Simulation summary

ScRhH in P4/mmm / r2SCAN / E_f -0.8 eV atom⁻¹
Y2ONCl in I-4m2 / r²SCAN+D4 / ρ 4.16 g cm⁻³
Rh2IrH in P-3m1 / PBEsol / Allen–Dynes logarithmic average frequency 21.4 meV / clean-limit London penetration depth 29 nm / intrinsic coherence length ξ0 868 nm / λ⟨ω²⟩ 373 meV²
Mg2SeS in P-4m2 / r2SCAN / net magnetic moment μ 0.0 μB per atom
ThS in Fm-3m / r2SCAN / room-temperature resistivity 11 uOhm cm [lab value: resistivity = 20 μΩ cm (cubic, 293 K)]
RbSrVO4 in Cmcm / r2SCAN / computed VBM–CBM gap 4.1 eV
Pb4B5P5O24 in R3 / r2SCAN / volume 12 Å^3/atom
ScCoAl4Si in P4/mmm / PBEsol / ρ 3.71 g cm⁻³ / total density of states (TDOS) at EF 0.30 per eV per atom
Hg2P2Se6 in P-1 / r²SCAN+rVV10 / static dielectric constant κ 14
Zr3O in P6322 / r²SCAN+rVV10 / ρ 6.75 g cm⁻³ / E_hull (compound itself excluded from the hull) 7 meV atom⁻¹ / cohesive energy 6.75 eV atom⁻¹ / total density of states (TDOS) at EF 0.68 per eV per atom
2H-GeSi / HSE06 / volume 21 Å^3/atom
half-Heusler LaPdBi / r²SCAN with spin-orbit coupling / r²SCAN valence-band split-off gap Δso 0.880 eV / r2SCAN spin splitting at the valence band maximum 1 meV / conduction-band-edge spin splitting calculated with r²SCAN 34 meV / valley splitting at the valence band maximum (r2SCAN) 0.000 meV
Cs2Pt3Te2Se2 in Fmm2 / PBE / E_f -0.7 eV atom⁻¹
Th2Hg in I4/mcm / phonons alone in PBEsol, at 300 K / electron mean free path at 300 K 3.9 nm
K2TiF6 in P-3m1 / HSE06 / computed VBM–CBM gap 7.1 eV
YbRu2Si2 in I4/mmm / PBEsol / average linear CTE at 300 K from full quasi-harmonic PBEsol calculations 7.2 ppm/°C / fraction of the positive thermal expansion canceled by negative-Grüneisen modes at 300 K (PBEsol) 0.0 %